## a-InZnO (In:Zn = 1:1), O atom (bonded to 3 In and 1 Zn; 2.92 Å from the defect) at an O vacancy holding two H (charge +2; as one H on metal and a hydroxyl; the missing O was bonded to 2 In and 2 Zn; nearest metals Zn at 1.9 Å, In at 2.1 Å, Zn at 2.6 Å, In at 3.0 Å and In at 3.6 Å)
LAK on r²SCAN geometries results
remark: such values missed their lab check; a learned potential made the glass
quadrupole coupling C_Q of ¹⁷O: -3.28 MHz

## 3C-SiC (F-43m), Mg_Si center, 3C polytype, charge 0, spin 1, about C3v symmetry, nucleus: C with 3 Si at 1.82 Å and 1 Mg at 2.04 Å, 3.44 Å from the atom with the most spin
r²SCAN on HSE06 geometries results
net spin on the atom (in its Voronoi cell): 0.015 electrons

## monoclinic ZrO2 (P2_1/c), nearest-neighbor Al_Zr–Ga_Zr pair, charge -1, spin 1/2, about C1 symmetry, nucleus: Zr with 7 O at 2.03 to 2.29 Å, 2.23 Å from the atom with the most spin
r²SCAN on HSE06 geometries results
remark: this charge is never the stable one
quadrupole coupling eQVzz/h of ⁹¹Zr: 34.5 MHz
net spin on the atom (in its Voronoi cell): -0.009 electrons

## Ru (P6_3/mmc), Rh diffusion by exchange with a vacancy, on Ru's site, paired with a vacancy of Ru
RPBE on r²SCAN geometries results
remark: not checked against measurements
migration barrier (within the (001) plane): 2.15 eV
upper bound on the migration barrier (in all three dimensions): 2.17 eV
top of the highest hop in which the guest moves (above the lowest guest-vacancy pair): 2.03 eV
solute-vacancy binding energy (positive if they attract): 0.11 eV